Simulation summary

orthorhombic ordered Mg₀.₅Cd₀.₅Te [Pmc2₁] | r2SCAN+rVV10 | maximum phonon frequency: 280 cm-1 | highest long-wavelength LO phonon frequency ω_LO: 280 cm-1 | centroid of the phonon DOS: 130 cm-1 | Θ_D from the first moment of the phonon DOS: 250 K | widest gap in the phonon density of states: 79 cm-1 | phonon zero-point energy E_ZP: 24.2 meV/atom
hexagonal ordered W₀.₅Mo₀.₅Se₂ [P6̄m2] | r2SCAN+rVV10 | maximum phonon frequency: 355 cm-1 | highest long-wavelength LO phonon frequency ω_LO: 355 cm-1 | centroid of the phonon DOS: 197 cm-1 | Θ_D from the first moment of the phonon DOS: 379 K | widest gap in the phonon density of states: 0 cm-1 | phonon zero-point energy E_ZP: 36.7 meV/atom
ZnAlON [Pmc21] | DFT-r2SCAN | maximum phonon frequency: 904 cm-1 | highest long-wavelength LO phonon frequency ω_LO: 904 cm-1 | centroid of the phonon DOS: 426 cm-1 | Θ_D from the first moment of the phonon DOS: 816 K | widest gap in the phonon density of states: 9 cm-1 | phonon zero-point energy E_ZP: 79.1 meV/atom
tetragonal cerium iron silicide CeFe₂Si₂ [I4/mmm] | DFT-r2SCAN | maximum phonon frequency: 390 cm-1 | centroid of the phonon DOS: 221 cm-1 | Θ_D from the first moment of the phonon DOS: 423 K | widest gap in the phonon density of states: 36 cm-1 | phonon zero-point energy E_ZP: 41.0 meV/atom | specific heat at constant volume at 298 K: 0.364 J/(g K)
monoclinic PbCo₂(HPO₃)₃ [Cm] | r2SCAN+U | maximum phonon frequency: 2553 cm-1 | highest long-wavelength LO phonon frequency ω_LO: 2552 cm-1 | centroid of the phonon DOS: 604 cm-1 | Θ_D from the first moment of the phonon DOS: 1160 K | widest gap in the phonon density of states: 1339 cm-1 | phonon zero-point energy E_ZP: 112.4 meV/atom
hexagonal gadolinium indate [P6₃cm] | DFT-r2SCAN | maximum phonon frequency: 637 cm-1 | centroid of the phonon DOS: 306 cm-1 | Θ_D from the first moment of the phonon DOS: 587 K | widest gap in the phonon density of states: 21 cm-1 | phonon zero-point energy E_ZP: 56.9 meV/atom | specific heat at constant volume at 298 K: 0.317 J/(g K)
cubic lead diselenide [Pa3̄] | r2SCAN+rVV10 | maximum phonon frequency: 271 cm-1 | centroid of the phonon DOS: 97 cm-1 | Θ_D from the first moment of the phonon DOS: 186 K | widest gap in the phonon density of states: 132 cm-1 | phonon zero-point energy E_ZP: 18.1 meV/atom | specific heat at constant volume at 298 K: 0.200 J/(g K)
As8Se9 [R-3m] | r2SCAN+rVV10 (remark: has imaginary modes; may be too low, without LO-TO splitting) | maximum phonon frequency: 283 cm-1
orthorhombic MgSnAsP [I2₁2₁2₁] | r2SCAN+rVV10 | maximum phonon frequency: 373 cm-1 | highest long-wavelength LO phonon frequency ω_LO: 373 cm-1 | centroid of the phonon DOS: 204 cm-1 | Θ_D from the first moment of the phonon DOS: 391 K | widest gap in the phonon density of states: 18 cm-1 | phonon zero-point energy E_ZP: 37.9 meV/atom
SrHfO3 [Pnma] | DFT-r2SCAN | maximum phonon frequency: 814 cm-1 | centroid of the phonon DOS: 298 cm-1 | Θ_D from the first moment of the phonon DOS: 572 K | widest gap in the phonon density of states: 112 cm-1 | phonon zero-point energy E_ZP: 55.5 meV/atom | specific heat at constant volume at 298 K: 0.325 J/(g K) [experiment: Debye temperature 490 K (orthorhombic perovskite, ceramic, from elastic constants, 91% dense, ultrasonic pulse-echo)]
LN-type zinc tin trioxide | DFT-r2SCAN | maximum phonon frequency: 705 cm-1 | highest long-wavelength LO phonon frequency ω_LO: 705 cm-1 | centroid of the phonon DOS: 346 cm-1 | Θ_D from the first moment of the phonon DOS: 663 K | widest gap in the phonon density of states: 27 cm-1 | phonon zero-point energy E_ZP: 64.3 meV/atom
Y6SeO12 [R-3] | DFT-r2SCAN | maximum phonon frequency: 664 cm-1 | highest long-wavelength LO phonon frequency ω_LO: 664 cm-1 | centroid of the phonon DOS: 348 cm-1 | Θ_D from the first moment of the phonon DOS: 668 K | widest gap in the phonon density of states: 7 cm-1 | phonon zero-point energy E_ZP: 64.7 meV/atom
monoclinic thallium niobium bromide Tl₂Nb₃Br₉ [C2/m] | r2SCAN+rVV10 | maximum phonon frequency: 291 cm-1 | centroid of the phonon DOS: 128 cm-1 | Θ_D from the first moment of the phonon DOS: 245 K | widest gap in the phonon density of states: 25 cm-1 | phonon zero-point energy E_ZP: 23.8 meV/atom | specific heat at constant volume at 298 K: 0.238 J/(g K)
monoclinic Na₃Mg(CO₃)(PO₄) [P2₁/m] | DFT-r2SCAN | maximum phonon frequency: 1595 cm-1 | highest long-wavelength LO phonon frequency ω_LO: 1595 cm-1 | centroid of the phonon DOS: 466 cm-1 | Θ_D from the first moment of the phonon DOS: 893 K | widest gap in the phonon density of states: 259 cm-1 | phonon zero-point energy E_ZP: 86.6 meV/atom
D022 Mn₃Ge | DFT-r2SCAN | maximum phonon frequency: 296 cm-1 | centroid of the phonon DOS: 199 cm-1 | Θ_D from the first moment of the phonon DOS: 382 K | widest gap in the phonon density of states: 0 cm-1 | phonon zero-point energy E_ZP: 37.0 meV/atom | specific heat at constant volume at 298 K: 0.388 J/(g K)
LiBa2ReN4 [P21/m] | DFT-r2SCAN | maximum phonon frequency: 980 cm-1 | highest long-wavelength LO phonon frequency ω_LO: 979 cm-1 | centroid of the phonon DOS: 341 cm-1 | Θ_D from the first moment of the phonon DOS: 655 K | widest gap in the phonon density of states: 207 cm-1 | phonon zero-point energy E_ZP: 63.5 meV/atom
monoclinic thallium oxide Tl₄O₃ [P2₁/m] | r2SCAN+rVV10 | maximum phonon frequency: 429 cm-1 | highest long-wavelength LO phonon frequency ω_LO: 429 cm-1
monoclinic lanthanum bismuth sulfide LaBi₃S₆ [P2₁/m] | r2SCAN+rVV10 | maximum phonon frequency: 306 cm-1 | highest long-wavelength LO phonon frequency ω_LO: 305 cm-1 | centroid of the phonon DOS: 157 cm-1 | Θ_D from the first moment of the phonon DOS: 302 K | widest gap in the phonon density of states: 0 cm-1 | phonon zero-point energy E_ZP: 29.3 meV/atom
rhombohedral Sr₄N₂HBr [R3̄m] | DFT-r2SCAN | maximum phonon frequency: 823 cm-1 | highest long-wavelength LO phonon frequency ω_LO: 823 cm-1 | centroid of the phonon DOS: 231 cm-1 | Θ_D from the first moment of the phonon DOS: 443 K | widest gap in the phonon density of states: 42 cm-1 | phonon zero-point energy E_ZP: 43.0 meV/atom
cubanite (CuFe₂S₃) [Pnma] | DFT-r2SCAN | maximum phonon frequency: 403 cm-1 | highest long-wavelength LO phonon frequency ω_LO: 403 cm-1 | centroid of the phonon DOS: 219 cm-1 | Θ_D from the first moment of the phonon DOS: 420 K | widest gap in the phonon density of states: 40 cm-1 | phonon zero-point energy E_ZP: 40.7 meV/atom
hexagonal SmCo₃Ga₂ intermetallic [P6/mmm] | DFT-r2SCAN | maximum phonon frequency: 286 cm-1 | centroid of the phonon DOS: 160 cm-1 | Θ_D from the first moment of the phonon DOS: 307 K | widest gap in the phonon density of states: 0 cm-1 | phonon zero-point energy E_ZP: 29.8 meV/atom | specific heat at constant volume at 298 K: 0.303 J/(g K)
orthorhombic barium copper indium selenide BaCuInSe₃ [Cmcm] | r2SCAN+rVV10 (remark: may be too low, without LO-TO splitting) | maximum phonon frequency: 193 cm-1
trigonal Ge₃Te₂Se [P3m1] | r2SCAN+rVV10 | maximum phonon frequency: 193 cm-1 | centroid of the phonon DOS: 110 cm-1 | Θ_D from the first moment of the phonon DOS: 211 K | widest gap in the phonon density of states: 0 cm-1 | phonon zero-point energy E_ZP: 20.4 meV/atom | specific heat at constant volume at 298 K: 0.264 J/(g K)
monoclinic C₈H₈CoN₄O₂S₂ [P2₁/c] | r2SCAN+rVV10 | maximum phonon frequency: 3219 cm-1 | centroid of the phonon DOS: 964 cm-1 | Θ_D from the first moment of the phonon DOS: 1849 K | widest gap in the phonon density of states: 893 cm-1 | phonon zero-point energy E_ZP: 179.3 meV/atom | specific heat at constant volume at 298 K: 0.932 J/(g K)
BaGa4 [I4/mmm] | DFT-r2SCAN | maximum phonon frequency: 205 cm-1 | centroid of the phonon DOS: 122 cm-1 | Θ_D from the first moment of the phonon DOS: 234 K | widest gap in the phonon density of states: 8 cm-1 | phonon zero-point energy E_ZP: 22.7 meV/atom | specific heat at constant volume at 298 K: 0.290 J/(g K)
ZnH4C4O4 [C2/c] | DFT-r2SCAN | maximum phonon frequency: 3097 cm-1 | centroid of the phonon DOS: 962 cm-1 | Θ_D from the first moment of the phonon DOS: 1845 K | widest gap in the phonon density of states: 1421 cm-1 | phonon zero-point energy E_ZP: 178.8 meV/atom | specific heat at constant volume at 298 K: 0.803 J/(g K)
tetragonal gallium chromium molybdenum oxide GaCrMoO₆ [P4₂nm] | r2SCAN+U | maximum phonon frequency: 824 cm-1 | centroid of the phonon DOS: 397 cm-1 | Θ_D from the first moment of the phonon DOS: 761 K | widest gap in the phonon density of states: 31 cm-1 | phonon zero-point energy E_ZP: 73.8 meV/atom | specific heat at constant volume at 298 K: 0.523 J/(g K)
rhombohedral ordered Sr₃.₅Ca₀.₅PtO₆ [R32] | DFT-r2SCAN | maximum phonon frequency: 598 cm-1 | highest long-wavelength LO phonon frequency ω_LO: 598 cm-1 | centroid of the phonon DOS: 286 cm-1 | Θ_D from the first moment of the phonon DOS: 549 K | widest gap in the phonon density of states: 17 cm-1 | phonon zero-point energy E_ZP: 53.3 meV/atom
tetragonal magnesium zinc beryllium oxide MgZn₂BeO₄ [I4̄2m] | DFT-r2SCAN | maximum phonon frequency: 805 cm-1 | highest long-wavelength LO phonon frequency ω_LO: 805 cm-1 | centroid of the phonon DOS: 408 cm-1 | Θ_D from the first moment of the phonon DOS: 782 K | widest gap in the phonon density of states: 59 cm-1 | phonon zero-point energy E_ZP: 75.8 meV/atom
trigonal lithium indium molybdenum oxide LiInMo₃O₈ [P3m1] | r2SCAN+U | maximum phonon frequency: 843 cm-1 | highest long-wavelength LO phonon frequency ω_LO: 843 cm-1 | centroid of the phonon DOS: 412 cm-1 | Θ_D from the first moment of the phonon DOS: 790 K | widest gap in the phonon density of states: 51 cm-1 | phonon zero-point energy E_ZP: 76.6 meV/atom
Zr2RuPdSb2 [I-42d] | DFT-r2SCAN | maximum phonon frequency: 251 cm-1 | highest long-wavelength LO phonon frequency ω_LO: 251 cm-1 | centroid of the phonon DOS: 162 cm-1 | Θ_D from the first moment of the phonon DOS: 310 K | widest gap in the phonon density of states: 0 cm-1 | phonon zero-point energy E_ZP: 30.0 meV/atom
orthorhombic magnesium tin germanide Mg₆Sn₂Ge [Immm] | DFT-r2SCAN | maximum phonon frequency: 312 cm-1 | centroid of the phonon DOS: 176 cm-1 | Θ_D from the first moment of the phonon DOS: 337 K | widest gap in the phonon density of states: 0 cm-1 | phonon zero-point energy E_ZP: 32.6 meV/atom | specific heat at constant volume at 298 K: 0.461 J/(g K)